DFT results

r2SCAN meta-GGA predicts that F-doped amorphous Ga-Zn-O (one F_O, Ga:Zn = 1:2) (at an O site originally bonded to Zn at 1.95 Å, Zn at 1.97 Å, Zn at 2.00 Å, Zn at 2.02 Å) (remark: a learned potential made the glass; not checked against measurements; one site in one model; includes a lasting rearrangement of the glass) has a reaction energy of filling the O vacancy (negative if favourable) (from ½F2, charge 0 when empty and +1 when filled, Fermi level at the conduction band minimum) of -5.31 eV and a reaction energy of filling the O vacancy (negative if favourable) (from ½F2, charge +2 when empty and +1 when filled, Fermi level at the conduction band minimum) of -5.27 eV. transition-state theory on ωB97M-V//r2SCAN+rVV10 predicts that the reaction AsH3(g) + Cl* → AsH2* + HCl(g) (exchange with a surface group; the molecule's H atom bonds to the surface group's Cl atom, and the rest of the molecule stays on the surface) at a surface In atom on otherwise uncovered (110) surface of InSb (a neighbouring Sb bears H, 1.80 nm² cell) (remark: not checked against measurements; a higher saddle may lie on the way; the barrier may be largely the molecule's release from another site) has a log10 of the rate of crossing the barrier in s⁻¹ (from the gas at 1 Torr, per free site, 300 °C) of -10.4, a log10 of the rate of crossing the barrier in s⁻¹ (from the gas at 1 Torr, per free site, 400 °C) of -8.4, a log10 of the rate of crossing the barrier in s⁻¹ (from the gas at 1 Torr, per free site, 500 °C) of -6.9, a log10 of the rate constant of crossing the barrier in s⁻¹ (from the adsorbed state, 300 °C) of -6.0, a log10 of the rate constant of crossing the barrier in s⁻¹ (from the adsorbed state, 400 °C) of -3.2 and a log10 of the rate constant of crossing the barrier in s⁻¹ (from the adsorbed state, 500 °C) of -1.1.